Simulation summary

crystal	symmetry	case	method	result
Au2InGa2	P6_3/mmc, No. 194	neutral gold vacancy, simulation box of 30 atoms	PBEsol	density of states within about 0.4 eV of the Fermi level 0.366 states/eV per atom
WVO4	P-6m2, No. 187	fluorine-for-oxygen substitution (next to 3 V), 1 out of 16	r2SCAN+rVV10	density of states within about 0.4 eV of the Fermi level 0.181 states/eV per atom; spin polarisation near the Fermi level -46.23 %; net spin moment of the cell 2.228 μB; largest spin moment on one atom 0.806 μB